According to r2SCAN ΔSCF on r2SCAN+rVV10 geometries, a Hf atom (bonded to 4 N, and to F of the surface) of intact adsorbed Hf(NEtMe)4 on monoclinic HfO2 (-111) surface after fluorination (18.3 × 10¹⁴ F atoms/cm²) (coverage 0.76 × 10¹⁴ cm⁻²) (remark: not checked against measurements; the surface is metastable, as it has a lower form; a bond of the surface opens; less sure for a transition metal in a compound) has a core-level Hf 4f7/2 binding-energy shift (relative to Hf bonded to 4 N in gaseous Hf(NEtMe)4) of 1.47 eV, an initial-state part of the Hf 4f7/2 shift (relative to Hf bonded to 4 N in gaseous Hf(NEtMe)4) of 2.23 eV and a final-state (screening) part of the Hf 4f7/2 shift (relative to Hf bonded to 4 N in gaseous Hf(NEtMe)4) of -0.76 eV.